Q: What does PBE0-D3(BJ)//ωB97X-D3(BJ) give for the gas-phase addition of BH₃ to MoOF₄ to form MoH(BH₂O)F₄ (remark: not checked against measurements)?
A: The 298 K enthalpy of the transition structure for elementary step 1 of 2 on the singlet PES relative to infinitely separated reactants is 1.5 kJ mol⁻¹.

Q: What does DFT-LDA give for a 4-layer stack of MoS2 in AbA BcB CaC BcB stacking (sites lettered from the bottom, anions in capitals) (remark: not checked against measurements; the LDA lacks long-range dispersion)?
A: The per-interface interlayer cohesive energy is 12.64 meV Å⁻².

Q: What does r2SCAN on r2SCAN+rVV10 geometries give for one HCl molecule in amorphous Si4O5N2 (at one cell's lowest site, centred 2.81 Å from the nearest atom of the undisturbed glass, closest contact H to O 1.69 Å) (remark: not checked against measurements; a learned potential made the glass; for the intact gas, which may also react with the glass)?
A: The incorporation energy E_inc (free-gas reference, negative means bound) is 0.09 eV.

Q: What does B2GP-PLYP-D3(BJ)//ωB97X-D3(BJ) give for the Ir + PH₃ dissociation channel of the isolated Ir(PH₃) molecule (remark: not checked against measurements; includes a large, rough spin-orbit shift)?
A: The dissociation energy at 0 K is 2.32 eV.

Q: What does r2SCAN+rVV10 give for polar o-HfO₂ co-doped on the cation sublattice with In (6.25%) and Nb (6.25%) (unstressed, a single quasi-random Hf₂₈In₂Nb₂O₆₄ supercell, uniform P reversal in which polar and spacer layers trade places) (remark: not checked against measurements)?
A: The polarisation switching barrier is 77.6 meV per formula unit, the energy of the switched state referenced to the as-built state, dopants staying on the same sites is 1.1 meV per formula unit and the ½ΔP on switching, c-axis component is 54.3 μC cm⁻².

Task: estimate the DD-PBE0 on HSE06 geometries result for the point defect Geᵢ in zinc-blende Si₀.₅Ge₀.₅ (an ordered alloy, charge +1, spin 1/2, about Cs symmetry, nucleus: Si with 4 Ge at 2.40 to 2.41 Å, 4.62 Å from the atom with the most spin) (remark: this charge is never the stable one).
Answer: ∫(ρ↑ − ρ↓) dV over the atom's Voronoi cell 0.032 electrons

Task: estimate the B2GP-PLYP-D3(BJ)//ωB97X-D3(BJ) result for the gas-phase dissociative electron attachment e⁻ + EtSH → C2H5 + SH⁻ (parent molecule: ethanethiol) (remark: not checked against measurements).
Answer: thermodynamic threshold energy at 0 K 0.84 eV

Task: estimate the harmonic transition-state theory on r2SCAN+rVV10//rev-vdW-DF2 result for the reaction Ti(Cp)* + H* → Ti* + CpH* on Si-terminated C49-TiSi2(021) (axes a < c < b) (remark: the same calculation in rev-vdW-DF2 missed its lab check on barriers; only an estimate, as no saddle converged).
Answer: log10 k_fwd (s⁻¹ per site, unit coverages) at 200 °C -18.7, log10 k_fwd (s⁻¹ per site, unit coverages) at 300 °C -13.0, log10 k_fwd (s⁻¹ per site, unit coverages) at 400 °C -9.0 and base-10 logarithm of the per-site reverse rate constant in s⁻¹ at 300 °C and unit coverages 6.1

Q: What does RPBE give for the point defect V_Rh in fcc rhodium (in the most stable geometry along its diffusion pathway) (remark: the same calculation in PBEsol missed its lab check)?
A: The relaxation volume is -4.9 Å^3.

Task: estimate the HSE06+rVV10 on r2SCAN+rVV10 geometries result for a single Cr atom adsorbed on unsupported monolayer h-BN with an O-substituted B vacancy (3 rim sites occupied by O) (remark: the same calculation in r2SCAN+rVV10 missed its lab check).
Answer: maximum binding energy over all sites, relative to the free atom (positive = bound) 0.29 eV, relative energy of the permeation transition state (reference: isolated atom) 2.30 eV, most favorable site energy, adatom on the perfect sheet as reference -0.10 eV and saddle-point energy for permeation through the sheet, relative to an adatom on the pristine sheet 2.49 eV

Task: estimate the DFT (PBEsol) result for N_O in a-Al₂O₃ between tungsten electrodes with (110) surfaces (1.4 Å from the terminating plane of the electrode at interface 1, local bonding 1 Al + 3 W, density per area 8.8×10¹³ cm⁻²) (remark: one site in one model).
Answer: electrons donated by the defect to the electrode (Bader) -0.25 and Bader charge of the N atom -1.67 e

Task: estimate the RPBE result for a 6-atom Au cluster on θ-TaN(0001) terminated by one monolayer of NH in the next N positions (lowest-energy isomer identified, without surface reaction) (remark: the same calculation in r2SCAN+rVV10 missed its lab check; a larger cell may hold a lower, longer shape; an idealized termination).
Answer: energy released per atom when isolated adatoms aggregate into the cluster (positive if exothermic) 0.95 eV, formation energy per metal atom (reference: bulk metal) 0.74 eV, Eb = (E_slab + n E_atom − E_cluster/slab)/n 1.72 eV, energy cost of dividing into two surface-bound clusters with 4 and 2 atoms 1.78 eV and energy cost of dividing into two surface-bound clusters with 3 and 3 atoms 1.41 eV

Task: estimate the RPBE result for SiH₄ on clean Ni(100) (coverage 1.04 per nm², reacted: split into SiH (on Ni) and 3 × H (on Ni), 3 Si-H bonds opened).
Answer: shortest adsorbate–surface Si–Ni distance 2.22 angstrom

Q: What does r2SCAN+rVV10 give for CrO₂Cl₂/α-cristobalite SiO₂(101), single-silanol density 4.9 nm⁻² (adsorbed without dissociation, 0.61/nm²)?
A: The surface deformation energy is 0.03 eV, the adsorbate distortion energy is 0.00 eV, the adsorbate-surface interaction energy E_int at the adsorbed geometry is -0.49 eV, the nonlocal dispersion contribution to the adsorption energy is -0.26 eV, the ΔE_ZPE on adsorption is 0.01 eV and the maximum adsorbate vibrational wavenumber (harmonic approximation) is 1094 cm⁻¹.

Q: What does HISS give for Rh on Si's site in diamond cubic Si (Fd-3m) (net spin 0 μB at charge +1 and 1 μB at charge 0) (remark: such values missed their lab check)?
A: The Franck–Condon energy EFC in final charge state +1, from the ground-state geometry of initial charge state 0 is 0.20 eV, the Huang–Rhys factor for lattice relaxation after the charge-state change 0 → +1, evaluated in charge state +1 is 11, the energy of the effective phonon mode at charge +1, 1D configuration coordinate for the +1/0 transition is 17 meV, the Franck–Condon energy EFC in final charge state 0, from the ground-state geometry of initial charge state +1 is 0.19 eV, the Huang–Rhys factor for lattice relaxation after the charge-state change +1 → 0, evaluated in charge state 0 is 11 and the energy of the effective phonon mode at charge 0, 1D configuration coordinate for the +1/0 transition is 17 meV.

Task: estimate the PBE0-D3(BJ) result for gaseous Cu(triaz) (triaz: 1,3-diisopropyltriazenido).
Answer: Cu-N internuclear separation (center-ligand) 2.017 angstrom, central Cu atomic charge from intrinsic atomic orbitals 0.51 e and q_Bader(Cu), central atom 0.54 e

Q: What does rev-vdW-DF2 give for Nb in place of one Si atom 6.1 Å below the Si-terminated CoSi2(111) surface (remark: this method missed its lab check on pure metals; the thin clean slab is slightly more stable with its upper planes slid)?
A: The Nb_Si defect formation energy with chemical potentials from solid Nb and solid Si is 0.44 eV.

Q: What does r2SCAN on HSE06 geometries give for Na on Ga's site in wurtzite GaN (P63mc) (charge +1, spin 3/2, about C3v symmetry, nucleus: Ga with 4 N at 1.94 to 2.01 Å, 4.95 Å from the atom with the most spin)?
A: The CQ(⁶⁹Ga) is 13.7 MHz and the ∫(ρ↑ − ρ↓) dV over the atom's Voronoi cell is -0.001 electrons.

Task: estimate the optB88-vdW//rev-vdW-DF2 result for TiI₄* + AlCl₂* -> AlCl₂I* + TiI₃* on γ-TiAl(110) with Al termination (remark: this method puts whole depositions too far uphill; an adsorbed state has a lower form, perhaps behind a barrier).
Answer: reaction energy with each species adsorbed separately -1.37 eV

Task: estimate the DFT (PBEsol) result for polar o-Hf₀.₅Zr₀.₅O₂ co-doped on the cation sublattice with Y (12.5%) and Ta (12.5%) (no applied stress, one SQS realization with cell contents Hf₁₂Zr₁₂Y₄Ta₄O₆₄) (remark: not checked against measurements).
Answer: calculated band gap (counting any defect levels) 3.6 eV

Q: What does r2SCAN+rVV10 give for the reaction [C5H7O2]* + Ru(dmbd)(CO)3 → [C5H7O2]Ru(dmbd)(CO)2* + CO (Ru(dmbd)(CO)3 = tricarbonyl(2,3-dimethylbutadiene)ruthenium) at a full inhibitor layer of acetylacetone (enol) (bound by Hacac + NH2* → C5H7O2* + NH3; 3.4 per nm²), less one molecule per cell, on a-Si₃N₄ slab terminated by NH₂ (4.3 nm⁻²) and NH (4.3 nm⁻²) (cell footprint 1.16 nm²) (remark: an unconfirmed saddle; one patch of a glass that a learned potential made; the slab has a lower form)?
A: The Bader net atomic charge of the reacting O at the saddle point is -1.19 e, the Bader net atomic charge of the reacting Ru at the saddle point is 0.90 e and the Bader net atomic charge of the reacting C at the saddle point is 1.11 e.

Q: What does rev-vdW-DF2 give for gaseous Sm2B12C12H72N6, the dimer of Sm(C2H12B2N)3 (C2H12B2N has SMILES [BH3-][N+]([BH3-])(C)C) (from the crystal with space group P21/c, 4 formula units per primitive cell)?
A: The dipole moment is 0.04 D.

Q: What does DFT (PBEsol) give for polar orthorhombic (Pca2_1) HfO₂, Al on 6.25% of cation sites, Sc on 6.25% of cation sites, compensating O vacancies on 3.12% of O sites (σ = 0, Hf₂₈Al₂Sc₂O₆₂ SQS (one configuration), monodomain, direction 1 = longest axis, direction 3 = +P defined from the fluorite structure) (remark: not checked against measurements)?
A: The C44 is 47 GPa, the C55 is 38 GPa and the C66 is 71 GPa.

Task: estimate the rev-vdW-DF2 result for CH₃C(CH₂)NCHC* -> CH₂C(CH₂)NCHC* + H* on δ-Ni₂Si(100) with Ni termination, in the b < a < c setting (remark: this method missed its lab check; the surface itself rearranges).
Answer: forward barrier Ea,fwd, referenced to the adsorbed reactant 0.87 eV

Task: estimate the DFT-LDA result for anatase TiO₂ co-doped with 1 Mg and 2 Ta on Ti sites per 8 formula units (most stable configuration found, fully relaxed cell, Cm symmetry, parent anatase axes a ≤ b) (remark: the same calculation in r2SCAN+rVV10 missed its lab check).
Answer: soft-mode frequency (E ∥ a) 97 cm⁻¹, soft-mode wavenumber along b 129 cm⁻¹, frequency of the c-polarised soft phonon 329 cm⁻¹, fraction of the a-axis ionic permittivity due to the soft mode 0.12, soft-mode dielectric strength normalised to the sum over all polar phonons (E ∥ b) 0.26 and c-axis soft-mode contribution normalized to the c-axis ionic dielectric constant 0.31

Task: estimate the r2SCAN+rVV10 result for the reaction Hf(CH3)4* → Hf vacancy + Hf(CH3)4(g) at a top Hf atom (originally bonded to 6 F) on amorphous HfOF2 (1.39 nm² cell) (remark: not checked against measurements; one site of one small amorphous model).
Answer: desorption energy (E_des) of the etch product 2.56 eV

Q: What does rev-vdW-DF2 give for AlBrI₃ adsorbed on the Al/Sc termination of Al₃Sc(111) (remark: some starts fell apart, so it may be short-lived)?
A: The Bader charge on the adsorbate (net) is -0.72 e, the adsorption-induced work function change at a coverage of one adsorbate per 1.16 nm² is 0.50 eV and the wavenumber of the stiffest harmonic adsorbate mode is 413 cm⁻¹.

Q: What does binary-encounter-Bethe (BEB) theory on Hartree-Fock orbitals with an ωB97M-V threshold give for gaseous NHF (name: fluorohydridonitrogen) (remark: not checked against measurements)?
A: The total electron-impact ionization cross section at 15 eV is 0.107 Å², the total electron-impact ionization cross section at 20 eV is 0.453 Å², the total electron-impact ionization cross section at 30 eV is 1.35 Å², the total electron-impact ionization cross section at 50 eV is 2.37 Å², the total electron-impact ionization cross section at 70 eV is 2.80 Å² and the total electron-impact ionization cross section at 100 eV is 2.98 Å².

Task: estimate the DFT (r2SCAN) result for B on Si's site next to interstitial H in HfSiO4 (I41/amd) (charge 0, C1 symmetry).
Answer: H–O bond length at the defect 0.970 angstrom, H···O distance from the defect H atom to the nearest acceptor it points toward 2.183 angstrom, mean separation of the defect's boron atom from 3 neighbouring oxygen atoms 1.397 angstrom and net spin magnetic moment 0 Bohr magnetons

Task: estimate the r2SCAN+rVV10 result for polar orthorhombic ZrO₂ (space group 29) with cation-site Al at 18.8% and compensating O vacancies on 4.69% of the O sublattice (no applied stress, one SQS realization with cell contents Zr₂₆Al₆O₆₁) (remark: the polar phase is strongly distorted).
Answer: cell volume normalised by the number of cation sites 32.96 Å^3 and mean polar shift of the anions from ideal fluorite positions 0.178 angstrom

Task: estimate the PBEsol on r2SCAN geometries result for Mg migration by the vacancy mechanism in NiSi (Pnma) (on Si's site, paired with a vacancy of Si, axes b < a < c) (remark: the same calculation in r2SCAN missed its lab check; an upper bound).
Answer: activation energy of diffusion at a fixed vacancy concentration 1.45 eV

Q: What does a collision-limit estimate on r2SCAN-D4//PBE0-D3(BJ) with Lindemann falloff give for the gas-phase reaction Cu(hfac)(cod) → Cu(hfac) + cod (cod: 1,5-cyclooctadiene, hfac: hexafluoroacetylacetonate) (remark: not checked against measurements)?
A: The log10 of the upper limit to the rate constant in s⁻¹ at 300 °C in 100 Pa of N₂ is -0.3.